First-principles data

At the r2SCAN molecular dynamics level, the S recoil in S2W (2H polytype, bonded to 3 W, 150-atom cell at 0 K, at r2SCAN+rVV10's lattice, kicked about 3° off the line of one of its bonds, away from that neighbour, 98° from pointing at a bonded neighbour, 133° from the c axis, on a line that passes 0.3 Å from the S atom 4.8 Å ahead, one trajectory after a recoil of 9.95 eV) shows a number of surviving S vacancies of 1, a number of surviving W vacancies of 0.00, a final count of defect atoms (interstitials + shifted atoms + antisites) of 1, a like-atom replacement count of 0.00 and a final displacement of the primary knock-on atom of 4.2 Å.